First-principles data

MACE-MPA-0+D3(BJ) (machine-learned potential) predicts that Zr2NiS4 (Cm) has an atomic volume of 18.7 Å³/atom. PBEsol predicts that CdLuAsS (R3m) has a CBM effective mass of 0.19 m0. HSE06 gives Ta4Nb2V (Cmmm) a polycrystalline transverse sound velocity of 2.199 km s⁻¹ and an elastic-constant Debye temperature TD of 283.2 K. PBEsol predicts that WTaNb2C2 (P3m1) (remark: without LO-TO splitting) has an ω_max(Γ) of 662 cm⁻¹.